{"compound": "HZO", "space_group": "Pc", "system": "S at the O position, on the O site with 2 Hf + 2 Zr neighbours at a mean 2.19 Å, net spin 0 μB at charge +6 and 1 μB at charge +5", "method": "HSE06 hybrid DFT", "remark": "it has rearranged away from the named sites; one charge is never the lowest (negative U); an unsure charge correction; a lower structure may be missing; such energies were too low in their lab check", "vertical emission energy for radiative capture of an electron by the defect in charge state +6 [eV]": 1.06, "vertical excitation energy from the defect level to the CBM, initial charge state +5 [eV]": 5.11}
{"compound": "breaking of the Si-Ge bond in a cluster model of SiGe, SiH2(GeH3)-GeH3, on reaction with F⁻ in the aqueous phase", "system": "no further explicit waters, etchant at 1 mol/L, associative path", "method": "ωB97M-V/SMD//B3LYP-D4", "remark": "this method missed its lab check; the change with temperature is unreliable; rough, as its top isn't a saddle; with so few waters the barrier may be far off; ωB97M-V's barriers for Ge and SiGe are far above those from measured etch rates", "Gibbs free energy of activation ΔG‡ at 80 °C for the greatest climb from the reactants or any previously reached minimum [kJ mol⁻¹]": 24.7, "common logarithm of the transition-state theory (TST) rate per bond per second in 1 molar etchant at 80 °C": 9.2}
{"compound": "bare Rh(111)", "system": "ordered monolayer of the phosphonic acid C6H2F5O3P (R-PO(OH)2 → RPO3H* + ½ H2, R = pentafluorophenyl)", "method": "rev-vdW-DF2", "remark": "this kind of calculation missed its lab check", "surface density that minimises the energy per adsorbed molecule (2.68, 3.22 and 4.02 compared) [molecules/nm²]": 4.02}
{"compound": "hydroxylated monoclinic HfO2(-111) surface (2.3 terminal OH/nm², 2.3 bridging OH/nm²)", "system": "N atom (in C4H12NSi; bonded to 2 C and Si, and to Hf of the surface) of the adsorbed product of the step O-H* + SiH2(NEt2)2 → O-SiH2(NEt2)* + HNEt2, coverage 0.76 per nm²", "method": "PBEsol ΔSCF on r2SCAN+rVV10 geometries", "remark": "not checked against measurements; the product may have lower forms", "N 1s XPS binding-energy shift relative to N bonded to 2 C and Si in gaseous bis(diethylamino)silane (BDEAS) [eV]": 0.17}
{"compound": "initially bare Mo(110), then modified (added Cl: 1.2 per nm²)", "system": "recoil ejection of MoCl from the surface, kick along the outward normal to the group MoCl as a whole with ligands that it shared with its neighbours, which has 10 Mo-Mo and 2 Cl-Mo bonds to the surface and whose Mo lies 1.92 Å below the highest atom, 0.84 nm² cell at 0 K, one trajectory after a recoil of 9.083 eV", "method": "r2SCAN molecular dynamics", "restoring force on the MoCl group at t = 15.28 fs [eV/Å]": 3.01, "restoring force on the MoCl group at t = 31.53 fs [eV/Å]": 3.08, "restoring force on the MoCl group at t = 46.52 fs [eV/Å]": 2.76, "restoring force on the MoCl group at t = 66.53 fs [eV/Å]": 2.25, "restoring force on the MoCl group at t = 90.99 fs [eV/Å]": 2.15, "restoring force on the MoCl group at t = 116.7 fs [eV/Å]": 1.87}
{"compound": "hydroxylated β-Ga2O3(010), with 5.8 terminal OH and 5.8 bridging OH per nm²", "system": "reaction O-H* + Ga(iPr)3 → O-Ga(iPr)2* + C3H8 (first ligand exchange), 1.37 nm² cell", "method": "transition-state theory on HSE06-D3(BJ)//r2SCAN+rVV10", "remark": "r2SCAN+rVV10 missed its lab check on barriers", "base-10 logarithm of the rate constant (s⁻¹) at 100 °C, with the adsorbed state as the initial state": 1.7, "base-10 logarithm of the rate constant (s⁻¹) at 200 °C, with the adsorbed state as the initial state": 4.1, "base-10 logarithm of the rate constant (s⁻¹) at 300 °C, with the adsorbed state as the initial state": 5.7, "base-10 logarithm of the rate constant (s⁻¹) at 400 °C, with the adsorbed state as the initial state": 6.8}
{"compound": "reaction Ru(CH2CHCHCH2)(PhEt)(g) + 26/3 O3(g) → Ru(s) + 12 CO2(g) + 6 H2(g) + 2 H2O(g)", "system": "PhEt: ethylbenzene", "method": "optB88-vdW//rev-vdW-DF2", "remark": "this method missed its lab check, putting depositions too far uphill", "electronic energy change of the reaction, ΔE [eV]": -64.39, "free energy change of the reaction at 200 °C, 1 bar of each gas [eV]": -71.40, "free energy change of the reaction at 300 °C, 1 bar of each gas [eV]": -72.72, "free energy change of the reaction at 400 °C, 1 bar of each gas [eV]": -74.04}
{"compound": "amorphous SiO2 with 4.1 F per nm²", "system": "etch step (*O)3SiF + CF4(g) → (*O)2SiF2 + *OCF3 (CF4 breaking the Si-O back bond), at the Si that starts bonded to F at 1.56, O at 1.61, O at 1.62 and O at 1.64 Å, whose 1.64 Å bond breaks, 1.45 nm² cell", "method": "RPBE//r2SCAN+rVV10", "remark": "not checked against measurements; one patch of a glass that a learned potential made; one site of one small amorphous model; the surface is metastable, as it has a lower form", "E_ads of the reactant (negative if bound) [eV]": 0.23, "reaction energy ΔEr (product relative to isolated reactants) [eV]": -0.86}
{"compound": "a-GaZnO (Ga:Zn = 1:5)", "system": "Zn atom (bonded to 4 O; 3.31 Å from the defect) at an O vacancy (charge +2; the missing O was bonded to 1 Ga and 2 Zn; nearest metals Zn at 2.2 Å, Zn at 2.3 Å, Ga at 2.7 Å, Ga at 3.1 Å and Zn at 3.3 Å)", "method": "HSE06 on r2SCAN geometries", "remark": "such values missed their lab check; a learned potential made the glass; includes a lasting rearrangement of the glass", "zinc-67 quadrupolar coupling C_Q [MHz]": 47.5}
{"compound": "zinc-blende gallium phosphide", "system": "Ti at the Ga position, charge -1, spin 1, about Td symmetry, nucleus: Ti with 4 P at 2.45 Å, part of the defect and with the most spin", "method": "HSE06 hybrid DFT", "remark": "transition-metal guests' couplings missed their lab check; much of the isotropic part may be the PAW potential's error; the orbital term is left out, and may be large", "⁴⁷Ti Fermi contact term a_iso [MHz]": 22.6}
{"compound": "O on N's site with added H near the interface of Si3N4 on the polar faces of GaN", "system": "3.9 Å into the GaN from interface 1, the Ga face, (0001), of GaN against Si3N4", "method": "r2SCAN meta-GGA", "remark": "one site in one model; shallow levels aren't counted", "most stable defect charge state with the Fermi energy at the valence-band maximum of GaN [e]": 2, "q (EF at GaN CBM) [e]": 0.00}
{"compound": "clean Co(0001)", "system": "Si atom (in C5H16NSi2; bonded to N and 3 C) of reacted SiMe3(NHSiMe3) (split into C5H16NSi2 (on Co) and CH3 (on Co)), coverage 0.68 per nm²", "method": "RPBE ΔSCF on r2SCAN+rVV10 geometries", "remark": "not checked against measurements; other products may be lower", "core-level Si 2p3/2 binding-energy shift (relative to Si bonded to N and 3 C in gaseous SiMe3(NHSiMe3), after adding the adsorbate-free surface's work function) [eV]": -0.35}
{"compound": "single Bi adatom at a triangular-microfacet step edge (B step) on the (111) face of Au", "method": "RPBE", "remark": "the same calculation in r2SCAN+rVV10 missed its lab check on metal adatoms", "adsorption energy at the step foot, relative to the free atom (negative = bound) [eV]": -2.672}
{"compound": "hydroxylated (-111) face of monoclinic-phase ZrO2 bearing 4.5 bridging OH groups per square nanometer", "system": "surface O atom (bonded to Zr, and to Ta of the adsorbate; accepting an H bond from O; 0.3 Å above the adsorbate-free surface's top heavy atom) beside the adsorbed product of the step O-H* + Ta(NtBu)(NEt2)3 → O-Ta(NtBu)(NEt2)2* + HNEt2, coverage 0.75 per nm²", "method": "r2SCAN on r2SCAN+rVV10 geometries", "remark": "the product may have lower forms", "O Bader charge (ground state) [e]": -1.20, "net Bader charge of the core-ionized oxygen atom, core-hole charge included [e]": -0.75}
{"compound": "AlH3(N(CH3)3) adsorption complex on Al/Rh-terminated RhAl(110) with 3.0 PF3/nm² pre-adsorbed", "system": "1.01 nm² cell", "method": "optB88-vdW//rev-vdW-DF2", "remark": "the same calculation in rev-vdW-DF2 missed its lab check on clean surfaces; it may split as it lands", "shift in adsorption energy vs. the clean surface (positive if weaker) [eV]": 0.08}
{"compound": "zinc-blende ZnS", "space_group": "F-43m", "system": "W interstitial", "method": "r2SCAN meta-GGA", "Bader charge of the W atom in charge state +3 [e]": 1.35, "Bader charge of the W atom in charge state +2 [e]": 1.08, "Bader charge of the W atom in charge state +1 [e]": 0.83, "Bader charge of the W atom in charge state 0 [e]": 0.58, "Bader charge of the W atom in charge state -1 [e]": 0.52}
{"compound": "amorphous In-Ga-Zn-O (In:Ga:Zn = 3:2:1)", "system": "metal with a share of the trapped electrons at an O vacancy (charge 0)", "method": "r2SCAN ΔSCF", "remark": "not checked against measurements; a learned potential made the glass", "Zn 2p BE shift vs. the defect-free film's Zn mean (average of 5 Zn sites) [eV]": 0.13, "Zn 2p binding energy minus its mean value in the defect-free film (minimum over 5 Zn sites) [eV]": -0.16, "Zn 2p core-level shift (CLS) from the mean Zn 2p BE of the defect-free film, maximum across the 5 sites that are Zn [eV]": 0.39, "Zn 2p XPS BE shift variability between sites where the probed atom is Zn (1 SD, n = 5) [eV]": 0.23}
{"compound": "amorphous In-Ga-Zn oxide (In:Ga:Zn = 5:1:3)", "system": "Zn atom (bonded to 4 O; 2.78 Å from the defect) at an O vacancy with one H 3.8 Å away (charge -1; as H on metal; the missing O was bonded to 1 Ga and 2 Zn; the metals nearest to the vacant site are In at 1.6 Å, In at 1.8 Å, Zn at 1.9 Å, Zn at 3.5 Å and In at 3.6 Å)", "method": "LAK on r2SCAN geometries", "remark": "such values missed their lab check; a learned potential made the glass; it may ionize in a larger cell; metals trap two of the electrons, and in HSE06 such forms are almost never as stable as charge +1", "zinc-67 quadrupolar coupling C_Q [MHz]": 26.1}
{"compound": "Br/Si(111) at a coverage of one Br on every top-layer Si atom", "system": "etch step (*Si)3SiBr + H2O(g) → (*Si)2SiBr(OH) + *SiH (H2O breaking the Si-Si back bond), 1.15 nm² cell", "method": "r2SCAN+rVV10", "remark": "this method missed its lab check on barriers; a higher saddle may lie on the way", "activation energy from the adsorbed state [eV]": 2.77, "Ea,overall (largest value of later-state energy minus earlier-state energy) [eV]": 2.77}
{"compound": "HfF4 surface with (-111) orientation", "system": "ligand transfer F* + HCl → Cl* + HF, which hands Cl to a top Hf atom (originally bonded to 6 F), 1.78 nm² cell", "method": "r2SCAN+rVV10", "remark": "not checked against measurements", "energy of the lowest-energy bound state located relative to the separated reactants [eV]": -0.63, "energy change from the most tightly bound state found to the separated products [eV]": 0.85}
{"compound": "aqueous conversion of [Hf(C4H2O4)(OH)2(H2O)5] (dodecahedral, singlet, ligand bound by 1 carboxyl O) to [Hf(C4H2O4)(OH)2(H2O)2] (octahedral, singlet, ligand bound by 2 carboxyl O)", "system": "balanced by liquid water; ligand, in any protonation state: maleate", "method": "r2SCAN-D4/SMD//B3LYP-D4 with no outer waters", "remark": "not checked against measurements", "change in standard Gibbs free energy at 25 °C [kJ mol⁻¹]": -24.0}
{"compound": "GaN (0001) face bearing NH3 on one in four first-layer Ga atoms and NH2 on all the others, once it has adsorbed 1.0 HF/nm²", "system": "removal of one surface atom as NH3(g), 1.05 nm² cell", "method": "RPBE//r2SCAN+rVV10", "remark": "not checked against measurements; an upper bound; the polar slab has an unscreened field", "ΔE_removal at the most favorable site found, with any ligands drawn from the surface [eV]": 0.01}
{"compound": "wurtzite AlN", "space_group": "P63mc", "system": "Ca on Al's site next to S on N's site, in its lowest form at each charge", "method": "r2SCAN meta-GGA", "remark": "the pair may not be bound; not checked against measurements", "minimum principal component of the elastic dipole tensor, charge state +2, Fermi level at the valence band maximum (positive for expansion) [eV]": 27.5, "P2 (principal elastic dipole components ordered P1 ≤ P2 ≤ P3, positive = expansive), q = +2, EF = E_VBM [eV]": 27.5, "P1 in the +2 charge state for EF = Ev (elastic dipole principal values ordered P1 ≥ P2 ≥ P3, positive for dilatation of the crystal) [eV]": 39.4}
{"compound": "reaction NiCp(NO)* → Ni(cyclo[CCHCHCHCH])(NO)* + H* on Ni/Si-terminated NiSi(111) precovered with 4.3 I per nm²", "system": "1.16 nm² cell", "method": "rev-vdW-DF2", "remark": "this method missed its lab check on clean surfaces' barriers; the barrier may be too high, as the path starts above the reactants' lowest state; the layer rearranges into a higher form than its reference, and a lower one may exist", "saddle-point energy with respect to the gaseous reactant [eV]": 0.07, "transition-state energy relative to that on the clean surface, both referenced to the gas phase [eV]": 1.18}
{"compound": "hexagonal lanthanum oxide", "space_group": "P-3m1", "system": "Co at the La position, charge +3, spin 5/2, about Cs symmetry", "method": "HSE06 hybrid DFT", "remark": "a lower, rearranged state exists", "total cobalt spin population [electrons]": 3.25, "total lanthanum spin population [electrons]": 0.02, "total oxygen spin population [electrons]": 1.73}
{"compound": "atomic O on F-precovered Ir(211) (12.8 F/nm²)", "system": "1.09 nm² cell", "method": "optB88-vdW//rev-vdW-DF2", "remark": "the same calculation in rev-vdW-DF2 missed its lab check on clean surfaces; the layer rearranges into a higher form than its reference, and a lower one may exist", "formation energy relative to H2O(g) and H2(g) [eV]": 1.04, "shift in adsorption energy vs. the clean surface (positive if weaker) [eV]": 1.30}
{"compound": "V_GaH_3 near the interface of amorphous SiO2 on amorphous InGaZnO4", "system": "2.6 Å into the amorphous InGaZnO4 from interface 1", "method": "HISS", "remark": "one site in one model; one charge is only metastable; the glass itself may hold the carrier; includes a wider rearrangement of the stack; the same calculation in HSE06 missed its lab check", "ε(+1/0) − E_VBM, a-InGaZnO4 [eV]": -0.03}
{"compound": "β-silicon nitride", "system": "O at the N position next to the H interstitial, on the N site with 3 Si neighbours at a mean 1.74 Å, net spin 1 μB at charge -1 and 0 μB at charge -2, in a metastable form at charge -1", "method": "HSE06 + one-dimensional multiphonon theory", "remark": "one charge is never the lowest (negative U); it has rearranged away from the named sites; the pair isn't bound at some charges; one vibration describes it poorly; such values missed their lab check badly, and real capture can be far faster", "direct multiphonon electron capture cross-section at 300 K, charge state -1 [cm²]": 1.5e-16, "direct multiphonon electron capture cross-section at 150 K, charge state -1 [cm²]": 2.3e-17, "direct multiphonon electron capture cross-section at 450 K, charge state -1 [cm²]": 3.3e-16, "electron trapping coefficient at 300 K via direct multiphonon emission, trap charge state -1 prior to capture [cm³/s]": 2e-09, "activation energy of the electron capture cross-section near 300 K, charge state -1 [eV]": 0.06}
{"compound": "the aqueous oxidation of the Si-H bond of SiH(CH3)2-H (a cluster model of hydrogen-rich SiC or SiCO) by peracetic acid", "system": "3 further explicit waters, etchant at 1 mol/L, one-step oxidation", "method": "r2SCAN-D4/SMD//B3LYP-D4", "remark": "this method missed its lab check; B3LYP-D4 and ωB97M-V disagree, so the saddle may be misplaced", "Gibbs free energy of activation ΔG‡ at 25 °C for the greatest climb from the reactants or any previously reached minimum [kJ mol⁻¹]": 72.8, "common logarithm of the transition-state theory (TST) rate per bond per second in 1 molar etchant at 25 °C": 0.0}
{"compound": "Ru2Al3", "space_group": "I4/mmm", "system": "free-standing 0.87 nm thick (110) film, 4 atomic layers", "method": "RPBE on rescaled r2SCAN geometries", "g(EF), electronic density of states per atom at the Fermi level [states/(eV atom)]": 0.463}
{"compound": "HfO2 on (001) silicon", "system": "O atom (bonded to 1 H at 0.96 Å and 2 Hf at 2.11 to 2.19 Å; bonded to the added H; 2.3 Å into the amorphous HfO2 from the interface) at an O vacancy with added 2 H (charge +2; 1.4 Å into the amorphous HfO2 from the interface) in a stack", "method": "PBEsol ΔSCF on HSE06 geometries", "remark": "atoms' shifts narrowly missed their lab check; one small model of the interface; the passivant doesn't stay bonded at the defect", "O 1s chemical shift relative to the same atom in the absence of the defect [eV]": 2.38, "O 1s binding-energy shift excluding final-state screening, vs. the same atom with no defect [eV]": 1.71, "O 1s chemical shift due to final-state effects, relative to the same atom in the defect-free system [eV]": 0.67}
{"compound": "a-GaZnO (Ga:Zn = 1:2)", "system": "O atom (bonded to 2 Ga and 1 Zn; 2.84 Å from the defect) at an O vacancy holding two H (charge 0; as two H on metals; the missing O was bonded to 1 Ga and 3 Zn; nearest metals Ga at 1.8 Å, Zn at 2.1 Å, Zn at 2.2 Å, Zn at 3.1 Å and Zn at 3.2 Å)", "method": "LAK on r2SCAN geometries", "remark": "such values missed their lab check; a learned potential made the glass; includes a lasting rearrangement of the glass", "¹⁷O quadrupolar coupling constant C_Q [MHz]": 5.00}